Calculated properties

ordered Si₀.₅Ge₀.₅ [F-43m], Si primary knock-on atom (PKA), individual trajectory, 144-atom cell, T = 0 K, struck atom bound to 4 Ge atoms and given 9.95 eV of kinetic energy, directed about 3° from [-1-1-1] and 68° from the direction of a bonding partner, Ge atom 4.1 Å forward along the recoil axis at a lateral offset of 2.1 Å / r2SCAN molecular dynamics / recoil atom kinetic energy after 38.26 fs: 3.35 eV / recoil atom kinetic energy after 55.08 fs: 1.32 eV / recoil atom kinetic energy after 82.45 fs: 0.49 eV / recoil atom kinetic energy after 127.17 fs: 0.52 eV / recoil atom kinetic energy after 186.79 fs: 0.02 eV / recoil atom kinetic energy after 276.22 fs: 0.01 eV